Ba2ScTaS6 (P21/c, no. 14) by HSE06 + SOC => undoped thermopower at 900 K with ∇T along the direction of best electrical conduction -607 μV K⁻¹, Seebeck coefficient α without doping (second most conductive axis, T = 900 K) -587 μV K⁻¹, Seebeck coeff. (intrinsic, 3rd most conductive direction, 900 K) -568 μV K⁻¹